Computed values

With PBEsol, we obtain for rutile-structured TiO2 with 2 scandium substituted for titanium and 1 missing oxygen atom per 24 formula units (most stable of the configurations tested, unstressed P1 structure, axes as in ideal rutile with a ≤ b) (remark: not checked against measurements; the cell is polar, so this may be a frozen ferroelectric's response; undoped rutile TiO2 comes out much too soft; includes local shifts around the defects) a P_ionic from formal oxidation states of 2.0 μC/cm2.

Calculations on anatase TiO2:Gd,H (1 Gd replacing Ti, 1 interstitial H, 16-formula-unit cell) (lowest-energy configuration found, zero stress, space group P1, axes of the ideal anatase cell with a ≤ b) with LDA (remark: not checked against measurements; functionals disagree on whether it's polar; the cell is polar, so this may be a frozen ferroelectric's response; includes local shifts around the defects) yield a P_ionic from formal oxidation states of 1.7 μC/cm2.

Calculations on (In, Ta) co-doped BaTiO3 perovskite (1 In and 1 Ta on Ti sites per 8 f.u.) (stress-free monoclinic Cm phase, most stable ordering found, pseudocubic frame with a ≤ b ≤ c) with r2SCAN+rVV10 (remark: not checked against measurements; the cell is polar, so this may be a frozen ferroelectric's response; includes local shifts around the defects) yield a P_ionic from formal oxidation states of 19.6 μC/cm2.

With PBEsol, we obtain for rutile TiO2 with 1 Sc for Ti and 1 V for Ti in 16 formula units (lowest arrangement found, stress-free, space group Cm, the ideal rutile cell's axes a ≤ b) (remark: not checked against measurements; the cell is polar, so this may be a frozen ferroelectric's response; undoped rutile TiO2 comes out much too soft; includes local shifts around the defects) a P_ionic from formal oxidation states of 7.1 μC/cm2.

With r2SCAN+rVV10, we obtain for a (001) superlattice of perovskite SrTiO3 and SrZrO3 (2 and 2 cation planes in turn, stress-free, space group Pmc21, pseudocubic axes a ≤ b) (remark: not checked against measurements; the cell is polar, so this may be a frozen ferroelectric's response; omits the quantum motion that keeps real SrTiO3 non-polar) a P_ionic from formal oxidation states of 13.0 μC/cm2.

Calculations on rutile TiO2 with 1 Ti replaced by Gd and 1 by Ta in a supercell of 16 formula units (lowest-energy configuration found, relaxed to zero stress, space group Cm, parent rutile axes with a ≤ b) with LDA (remark: not checked against measurements; the rutile cell can't hold a distortion that may lower it; functionals disagree on how polar it is; the cell is polar, so this may be a frozen ferroelectric's response; undoped rutile TiO2 comes out much too soft; includes local shifts around the defects) yield a P_ionic from formal oxidation states of 6.6 μC/cm2.

With r2SCAN+rVV10, we obtain for rutile-structured TiO2 with 2 aluminum substituted for titanium and 1 missing oxygen atom per 8 formula units (coherent epitaxial (101) film on IrO2, most stable of the arrangements tested, P1 structure, in the ideal rutile frame) (remark: not checked against measurements; the film keeps a shear from its dopants' order; undoped rutile TiO2 comes out much too soft; includes local shifts around the defects) a P_ionic from formal oxidation states of 12.3 μC/cm2.

With LDA, we obtain for perovskite-type SrZrO3 in which yttrium replaces 1 of the zirconium atoms and fluorine replaces 1 of the oxygen atoms in 8 formula units (lowest-energy configuration found, zero stress, space group P1, pseudocubic axes with a ≤ b ≤ c) (remark: not checked against measurements; the cell is polar, so this may be a frozen ferroelectric's response; includes local shifts around the defects) a P_ionic from formal oxidation states of 1.4 μC/cm2.

Calculations on perovskite-type BaTiO3 in which tantalum replaces 1 of the titanium atoms and nitrogen replaces 1 of the oxygen atoms in 8 formula units (stress-free monoclinic Cm phase, most stable ordering found, pseudocubic frame with a ≤ b ≤ c) with r2SCAN+rVV10 (remark: not checked against measurements; the cell is polar, so this may be a frozen ferroelectric's response; includes local shifts around the defects) yield a P_ionic from formal oxidation states of 22.5 μC/cm2.

Calculations on perovskite (SrTiO3)_8 containing 4 substitutional Ba at Sr positions (one quasi-random cell, (110) film clamped to the lattice of SrRuO3, space group Cc, pseudocubic axes a ≤ b) with PBEsol (remark: not checked against measurements; functionals give different space groups; for one orientation of the dopants; the cell is polar, so this may be a frozen ferroelectric's response; omits the quantum motion that keeps real SrTiO3 non-polar; includes local shifts around the defects) yield a P_ionic from formal oxidation states of 17.3 μC/cm2.

With r2SCAN+rVV10, we obtain for perovskite (SrTiO3)_8 containing 2 substitutional Pb at Sr positions (single quasirandom supercell, fully relaxed at zero pressure, Pm phase, pseudocubic lattice parameters a ≤ b ≤ c) (remark: not checked against measurements; the cell is polar, so this may be a frozen ferroelectric's response; omits the quantum motion that keeps real SrTiO3 non-polar; includes local shifts around the defects) a P_ionic from formal oxidation states of 20.1 μC/cm2.

Calculations on rutile TiO2 with 2 Ti replaced by Sc and 1 by Mo in a supercell of 16 formula units (putative ground state (lowest found), stress-free, Fmm2, axes of the ideal rutile cell, a ≤ b) with r2SCAN+rVV10 (remark: not checked against measurements; the rutile cell can't hold a distortion that may lower it; functionals give different space groups; the cell is polar, so this may be a frozen ferroelectric's response; undoped rutile TiO2 comes out much too soft; includes local shifts around the defects) yield a P_ionic from formal oxidation states of 1.7 μC/cm2.

With LDA, we obtain for rutile TiO2 with 1 Ti replaced by La and 1 by P in a supercell of 16 formula units (most stable of the configurations tested, unstressed P1 structure, axes as in ideal rutile with a ≤ b) (remark: not checked against measurements; the rutile cell is partly reconstructed; the rutile cell can't hold a distortion that may lower it; the cell is polar, so this may be a frozen ferroelectric's response; undoped rutile TiO2 comes out much too soft; includes local shifts around the defects) a P_ionic from formal oxidation states of 32.1 μC/cm2.